formula  space group  theory  result  experiment
FeI2  No. 12  r²SCAN+U+rVV10  theoretical min. direct gap 2.43 eV  -
F6LuMgRb  No. 216  r²SCAN+rVV10  theoretical band gap Eg 7.09 eV  -
BaTiF6  R-3m  r²SCAN+U  mean atomic volume 14.3 Å^3/atom  -
Au2Mn2Rh  No. 139  r2SCAN  bulk modulus K 145 GPa  -
AsCo6Ge2Mn3  No. 71  r2SCAN  formation energy per atom -0.26 eV per atom  -
Li7Rh5Ir2B4  Amm2  r2SCAN  mean atomic volume 12.4 Å^3/atom  -
NdRuSi  P4/nmm  PBE  formation energy per atom -0.76 eV per atom  -
Co3P  No. 82  r2SCAN  mass per unit volume 8.11 g/cm3; signed distance to the hull of all other phases (positive above) 84 meV per atom; cohesive energy of the solid 4.65 eV per atom; D(EF) 0.56 per eV per atom  -
EuSe3  P-421m  r²SCAN+rVV10  theoretical band gap Eg 0.00 eV  -
CsYZnTe3  Cmcm  r2SCAN  mass per unit volume 5.02 g/cm3; signed distance to the hull of all other phases (positive above) -23 meV per atom; cohesive energy of the solid 3.50 eV per atom  density = 5.229 g/cm³ (orthorhombic, 153 K, X-ray density)
O5V2  No. 199  r²SCAN+U  mass per unit volume 1.48 g/cm3; signed distance to the hull of all other phases (positive above) 74 meV per atom  O5V2 (orthorhombic, Pmmn): density = 3.36 g/cm³
Br5In4Na  No. 63  r²SCAN+rVV10  mean atomic volume 31.3 Å^3/atom  -